Computed values

SiH4 adsorbed on bare amorphous HfO2, coverage 0.84 per nm², reacted: split into SiH3 (on O) and H (on Hf), 1 Si-H bond opened | HSE06-D3//r²SCAN+rVV10 (remark: not checked against measurements; one small patch, and a learned potential made the glass; other products may be lower) | reactive adsorption energy from the gas (negative if exothermic) -1.63 eV
XeF2/Si(110):H, with each top-layer Si bonded to a single H, coverage 0.80 per nm², reacted: split into Xe (unbound) and 2 × F (on Si), 2 Xe-F bonds opened | ωB97M-V//r²SCAN+rVV10 (remark: not checked against measurements; other products may be lower) | reactive adsorption energy from the gas (negative if exothermic) -6.67 eV
SiMeCl3 adsorbed on bare anatase TiO2(101), coverage 0.86 per nm², reacted: split into SiCH3Cl2 (on O and Ti) and Cl (on Ti), 1 Si-Cl bond opened | rev-vdW-DF2//r²SCAN+rVV10 (remark: not checked against measurements; other products may be lower) | reactive adsorption energy from the gas (negative if exothermic) -1.44 eV
NF3 on an initially clean (100) surface of Si0.5Ge0.5 with tilted (buckled) dimers in a p(2×2) arrangement, coverage 0.82 per nm², reacted: split into NF (on Ge and Si), F (on Si) and F (on Ge), 2 F-N bonds opened | rev-vdW-DF2//r²SCAN+rVV10 (remark: the same calculation in r2SCAN+rVV10 missed its lab check; one random arrangement of the alloy; other products may be lower) | reactive adsorption energy from the gas (negative if exothermic) -7.16 eV